DFT results

* monoclinic In8Te2Se3S3 (Cm, monoclinic), 2D form, layer count 2: DFT-LDA hole mass (harmonic mean over directions) 2.743 m_e
* orthorhombic Ag2SiTe3 (Cmc21, orthorhombic): DFT (PBEsol) transverse speed of sound in a polycrystal 1.625 km/s, elastic Debye temperature 176.4 K
* orthorhombic GaAl2Ni6Y6 (Immm, orthorhombic): PET-OMat-S (machine-learned potential) volume 18.8 Å³ per atom
* tetragonal Pt9HfSc2 (P4/mmm, tetragonal), V_Pt⁰ defect (site 4 of 4), 24-atom simulation cell: DFT-LDA density of states within about 0.4 eV of the Fermi level 0.513 states/eV per atom